DFT results

crystal	symmetry	case	theory	remark	result
uncovered (110) face of molybdenum	-	surface Mo atom (bonded to 10 Mo, and to Br and Ti of the adsorbate; 0.1 Å above the adsorbate-free surface's top heavy atom; one of 2 alike) beside intact adsorbed TiBr4, surface coverage 0.89 nm⁻²	r2SCAN ΔSCF on r2SCAN+rVV10 geometries	its lab check passed, but had no case like this; partly dissociated, with a bond stretched by over 18%; at best metastable, as a reacted form is lower	Mo 3d5/2 binding energy (referenced to the Fermi level, calibrated to one measured line) 227.80 eV; Mo 3d5/2 relative binding energy (substrate line set to zero) -0.09 eV; ΔBE_initial(Mo 3d5/2) vs. substrate peak 0.05 eV; final-state contribution to the Mo 3d5/2 core-level shift relative to the substrate peak -0.14 eV
the reaction Cu(hfac)* → Cu(CF3C(O)CC(CF3)O)* + H* on Al/Cu-terminated θ-CuAl2(101)	-	hfac: hexafluoroacetylacetonate	r2SCAN+rVV10//rev-vdW-DF2	the same calculation in rev-vdW-DF2 missed its lab check; the barrier may be too low, as DFT didn't follow the whole path	activation energy from the adsorbed reactant 1.91 eV
first TS of aqueous Si–N scission in the silicon nitride cluster model Si(NHSiH3)2(NH2)–NH2 by HF with added HCl	-	3 further explicit waters, etchant at 1 mol/L, its parts already together, associative path; at this point: Si-F forms	ωB97M-V/SMD//B3LYP-D4	-	Wiberg bond order (WBO) of the silicon–nitrogen bond to the leaving group 0.59; IAO partial charge of the central Si 1.79 e; IAO charge on the leaving N -0.79 e; Wiberg bond order (WBO) of the forming silicon–fluorine bond 0.10
single O2 molecule in an interstitial position in amorphous 5:1 Ga-Zn oxide	-	next to a void, where at charge 0 it settles as molecular O2 in the triplet state, both O atoms lacking bonds to metal cations	HSE06	a learned potential made the glass; not checked against measurements, and a related check on crystals missed; one site in one model	U_eff -0.29 eV
amorphous MgAl2O4	-	reaction Al-O + HF → Al-F + H-O of one molecule with one Al-O bond, at the bond with the lowest transition state found	rev-vdW-DF2 on r2SCAN+rVV10 geometries	barely checked against measurements; a learned potential made the glass; probably about 0.2 eV too low, to judge by coupled cluster on molecules; the search is unsure in glasses with a metal; the molecule may have easier ways to react; the attacked bond doesn't fully break; a higher saddle may lie on the way; includes the molecule's move from another atom, where it may react more easily	E_act with respect to the molecule's most favorable state next to the bond 0.13 eV
alpha-aluminum(III) oxide	R-3c, No. 167	Mo_i defect, charge +1, spin 1/2, about Ci symmetry, nucleus: Al with 6 O at 1.84 to 1.98 Å, 3.69 Å from the atom with the most spin, mean of 2 alike	DD-PBE0 on HSE06 geometries	the sign means little, as η is near 1	²⁷Al nuclear quadrupole coupling constant (NQCC) 2.90 MHz
borophosphosilicate glass with three B and two P to 14 Si (modelled as Si28B6P4O75)	-	reaction P=O + HCl → P(Cl)-OH of one molecule with one P=O bond, at one 1.45 Å bond picked for a low transition state and for a low product, with the attacked P bonded to 4 O, and the double bond's O to 1 P, in the product	r2SCAN+rVV10	the glass is a bond-switching model	P–O distance for the attacked P and the double-bonded O 1.59 Å; distance of the molecule's chlorine atom from the attacked phosphorus atom 2.19 Å; separation between the incoming molecule's Cl and the transferred H 3.56 Å; r(O···H), double-bond O to transferred H 0.97 Å
Mo(CO)6 adsorbed on Si-terminated tetragonal MoSi2(112) precovered with 6.1 Cl per nm²	-	1.65 nm² cell	rev-vdW-DF2	the surface itself rearranges; the search may have missed a lower arrangement of the layer; may include a further rebuilding of the surface	longest Mo-C bond length in the adsorbate 2.06 Å; C–O bond length in the adsorbate 1.15 Å
V_N near the SiO2/GaN(1-100) interface	-	6.2 Å from the interface 1 plane, in GaN, coordinated to 4 Ga	HSE06	one site in one model	net spin magnetic moment in charge state +1 0.00 μ_B; shortest Ga···Ga separation across the vacancy, charge state +1 3.16 Å
a-InZnO (In:Zn = 2:1)	-	O atom (bonded to 2 In and 1 Zn; 2.91 Å from the defect) at an O vacancy holding one H (charge +1; as H on metal; the missing O was bonded to 3 In; nearest metals In at 2.1 Å, In at 2.2 Å, In at 2.5 Å, Zn at 3.1 Å and Zn at 3.1 Å)	r2SCAN	not checked against measurements; a learned potential made the glass; without the cell's charged background, about 0.2 eV higher per unit of positive charge; with the core hole its sign may differ	initial-state O 1s core-level binding energy shift relative to the O average in the defect-free film -0.02 eV; ΔEB(O 1s, initial state) with respect to the same site in the defect-free cell 0.07 eV
uncovered (111) face of aluminum	-	W atom (in F4W; bonded to 4 F, and to Al of the surface) of the adsorbed product of the step WF5* → WF4* + F* (earlier: WF6 dissociates at its bond to F), surface coverage 0.91 nm⁻²	PBEsol ΔSCF on r2SCAN+rVV10 geometries	not checked against measurements; not fully relaxed in its magnetic state; may be in another magnetic state; the product may have lower forms; less sure for a transition metal in a compound	W 4f7/2 BE shift from W with 6 bonded F neighbors in WF6 vapor (WF of the adsorbate-free surface added) -9.01 eV
W	Im-3m	ordered alloy with Ga on 1 of 16 W sites, neutral W15Ga cell of symmetry Pm-3m, in tension along [100], other stresses relaxed	r2SCAN	-	interatomic distance for the most elongated W–W neighbor pair under 12.5% tensile strain 3.610 Å; interatomic distance for the most elongated W–W neighbor pair under 15% tensile strain 3.682 Å; interatomic distance for the most elongated W–W neighbor pair under 17.5% tensile strain 3.742 Å